Calculated properties

formula  space group  case  functional  remark  electron effective mass [m_e]
CIN  R3m  at 2 GPa  MN15-L  -  0.70
C6H4ClNO  P2_1, no. 4  -  rVV10  doubtful  2.60